Within PBE0-D3(BJ)/SMD//B3LYP-D4, the aqueous cleavage of the Si-B bond of SiH2(OH)-BH3⁻ (a cluster model of boron-doped silicon) by HF2⁻ (3 further explicit waters, etchant at 1 mol/L, direct path with no adduct) (remark: this method missed its lab check; continuum solvation is poor at so high a charge) is found to have a maximum Gibbs energy rise from the reactants or any minimum to a later transition state at 25 °C of 107.8 kJ/mol and a decadic logarithm of the Eyring–Polanyi rate per bond in s⁻¹ at 25 °C with etchant at 1 mol dm⁻³ of -6.1.
missing O atom with N added, near the boundary of amorphous HfO2 on amorphous In3GaZn2O8 (6.4 Å into the a-In3GaZn2O8 from interface 1) was studied in TASK (remark: one site in one model; the glass itself may hold the carrier; includes a wider rearrangement of the stack; the same calculation in HSE06 missed its lab check), where its E_t − E_v (+3/+2), a-In3GaZn2O8 equals 0.57 eV, its E_t − E_v (+2/0), a-In3GaZn2O8 equals 0.74 eV and its E_t − E_v (+2/-1), a-In3GaZn2O8 equals 0.76 eV.